Computed values

1. Hf(OEt)4 adsorbed on TiN(111), with a full layer of O in the places of the next N, coverage 0.68 per nm², intact: rev-vdW-DF2 (remark: an idealized termination; at best metastable, as a reacted form is lower in r2SCAN+rVV10; a bond of the surface opens) min. d(O–Ti), adsorbate O to surface Ti 1.90 Å